DFT results

hexagonal gallium mononitride, beryllium replacing gallium (BeGa), charge -1, C3v symmetry; HSE06 at r2SCAN's lattice; mean distance from Be to 4 N neighbours (for the defect's Be): 1.832 Å